Simulation summary

Within ωB97X-D3(BJ), gaseous La(NH2)(OEt)2⁺ (doublet, cation of: amidodiethoxolanthanum) is found to have a La–N interatomic distance of 2.676 Å, a distance between the central La atom and a coordinating O atom of 2.105 Å, a ∠N–La–O of 96 degrees and an O–La–O interatomic angle of 111 degrees.